We ran PBEsol on WO3 (P-421m) (+1.5% shear strain between [110] and [001]) and found that its E(ε) − E(0) is 0.614 meV/atom and its τ is 0.920 GPa.
We ran PBEsol on Au9InSn2 (P-6m2) (-3% biaxial strain in the (0001) plane) (remark: doubtful) and found that its E(ε) − E(0) is -0.192 meV/atom.
When Cd2HgZnS4 (Pm) (+3% biaxial strain in the (001) plane, other dimensions held) is calculated with SevenNet-l3i5+D3(BJ) (machine-learned potential), the E(ε) − E(0) is 16.89 meV/atom and the half-trace of the in-plane stress tensor (compression negative) is 3.542 GPa.
We ran rigid-ion Morse (force field) on Ruddlesden-Popper Sr2SnO4 (I4/mmm) (-2% uniaxial strain along [110]) and found that its E(ε) − E(0) is 3.172 meV/atom and its uniaxial tensile stress (negative in compression) is -3.420 GPa.